When CsKOs4O12 [I-4m2] is calculated with PBE (remark: doubtful: it includes the strain energy of another functional's geometry), the formation energy is -1.22 eV/atom. When rhombohedral TaCu5 [#167] is calculated with PBE, the formation energy is 0.14 eV/atom. We ran LDA on rhombohedral ScAgO2 [#160] (remark: doubtful: it includes the strain energy of another functional's geometry) and found that its formation energy is -2.46 eV/atom. We ran PBE on MoCrSn4 [P6222] and found that its formation energy is 0.08 eV/atom. When orthorhombic MgSnSeTe [#46] is calculated with PBE, the formation energy is -0.56 eV/atom. When PtPdNi2Ge4 [Pm] is calculated with PET-OMat-S (machine-learned potential), the formation energy is -0.34 eV/atom. When trigonal InBN2 [#156] is calculated with revPBE, the formation energy is 0.18 eV/atom. We ran PBEsol on ScCu2AlO4 [P312] and found that its formation energy is -2.26 eV/atom.